## Ni2Ag2Sn3 in Amm2
r2SCAN meta-GGA results
lowest optical phonon frequency at Γ (imaginary shown as negative): 24.06 cm-1

## Al$_{4}$NiCoW$_{2}$ in P4/mmm, no. 123
MACE-MPA-0 (machine-learned potential) results
bulk elastic modulus: 193 GPa

## MoV$_{11}$ in Immm, no. 71, +0.75% uniaxial strain along [010]
DFT-LDA results
average DOS within approximately ±0.4 eV of the Fermi level: 1.538 states/eV per atom

## FeLiNa$_{2}$H$_{6}$ in P-3m1, no. 164
DFT (PBEsol) results
heat of formation: -0.21 eV per atom

## Cd3SnSe4 in I-42m
PET-OMat-S (machine-learned potential) results
lowest optical phonon frequency at Γ (imaginary shown as negative): 34.41 cm-1

## InB$_{5}$P$_{3}$Sb$_{3}$ in P3m1, no. 156
PET-OMat-S (machine-learned potential) results
lowest optical phonon frequency at Γ (imaginary shown as negative): 20.82 cm-1

## Cd$_{3}$Hg$_{2}$Se$_{3}$Te$_{2}$ in R3m, no. 160
PET-OMat-S (machine-learned potential) results
bulk elastic modulus: 38 GPa

## Tl$_{3}$AsSe$_{3}$ (thallium arsenic selenide) in R3m, no. 160, +2.25% uniaxial strain along [1-100]
DFT (PBEsol) results
strain-induced change in total energy: -0.224 meV/atom
uniaxial stress (tension positive): 0.042 GPa

## Rb$_{2}$TeO$_{2}$F$_{4}$ in I4/m, no. 87
DFT (PBEsol) results
remark: doubtful: two programs disagree under PBEsol
optical extinction coefficient at a wavelength of 193 nm: 0.157

## FeCo3N in Pm-3m
DFT (PBEsol) results
average DOS within approximately ±0.2 eV of the Fermi level: 0.805 states/eV per atom
spin polarisation in the vicinity of the Fermi level: -68.50 %
G$_{VRH}$: 121.0 GPa
Hill Young's modulus E$_{H}$: 312.8 GPa
C11: 460.5 GPa
C12: 148.1 GPa

## NiPb$_{2}$F$_{6}$ in P-3m1, no. 164
PBEsol+U results
remark: doubtful
conduction-band effective mass: 0.84 m0

## MgTiO$_{3}$ (magnesium titanate) in Cmcm, no. 63
DFT (PBEsol) results
conduction-band effective mass: 1.10 m0